Simulation summary

Within r²SCAN+rVV10, the reaction [C5H9O2]* + Ru(EtCp)2 → EtCp* + [C5H9O2]Ru(EtCp) (Ru(EtCp)2 = bis(ethylcyclopentadienyl)ruthenium) at a full inhibitor layer of pivalic acid (bound by tBuCOOH + OH* → C5H9O2* + H2O; 2.8 per nm²) on amorphous SiO<sub>2</sub> with 4.1 OH/nm² (slab cell with a surface area of 1.45 nm²) (remark: not checked against measurements; from a constrained structure, not a true saddle; one patch of a glass that a learned potential made; the slab has a lower form) is found to have an apparent activation energy relative to the separated reactants of 4.06 eV and an activation barrier from the adsorbed state of 4.72 eV.